Computed values

Within RPBE, Nb segregated at the Σ3 (112)[1$\bar{1}$0] symmetric tilt grain boundary in fcc Cu (A = 0.63 nm² per solute) (remark: the same calculation in r2SCAN missed its lab check) is found to have a minimum segregation energy over all sites, relative to a substitutional site in bulk Cu (negative if bound) of -0.26 eV.